When Sc<sub>2</sub>InGaO<sub>6</sub> in Cm ((001) biaxial strain, ε = -1.2%) is calculated with PBEsol, the cell length a is 11.24 angstrom, the lattice constant b is 3.113 angstrom, the lattice parameter c is 6.880 angstrom, the theoretical density is 5.267 g cm⁻³, the nearest-neighbor distance averaged over all atoms is 1.993 angstrom and the shortest center-to-vertex distance in the Ga coordination polyhedron is 1.874 angstrom.
We ran PBEsol on Ti<sub>2</sub>Nb<sub>2</sub>MoN<sub>5</sub> in Cm and found that its cell length a is 10.21 angstrom, its lattice constant b is 2.992 angstrom, its lattice parameter c is 7.487 angstrom, its theoretical density is 7.510 g cm⁻³, its nearest-neighbor distance averaged over all atoms is 2.105 angstrom and its interaxial angle β in the conventional cell is 120.1 °.
When Sc2GaAlO6 in P-6m2 is calculated with r²SCAN, the cell length a is 3.255 angstrom, the lattice parameter c is 11.63 angstrom, the theoretical density is 4.397 g cm⁻³, the nearest-neighbor distance averaged over all atoms is 1.937 angstrom, the shortest center-to-vertex distance in the O coordination polyhedron is 1.853 angstrom and the largest O–ligand distance in the first coordination shell is 2.131 angstrom.
We ran PBE+U on Pd<sub>2</sub>VO<sub>4</sub> in P4<sub>2</sub>/mbc and found that its cell length a is 7.515 angstrom and its lattice parameter c is 7.492 angstrom.